bare α-Al2O3(0001), surface O atom (bonded to 3 Al, and to Zr of the adsorbate; 0.1 Å below the adsorbate-free surface's top heavy atom; one of 3 alike) beside reacted ZrCp(NMe2)3 (split into C6H18N3Zr (on Al and O) and C5H5 (on Al)), coverage 0.73 per nm² by r²SCAN+rVV10 (remark: other products may be lower) -> minimum bond distance r_min(O–Al) 1.80 Å, maximum O–Al bond length 1.99 Å, O(surface)-Zr(adsorbate) bond distance 2.19 Å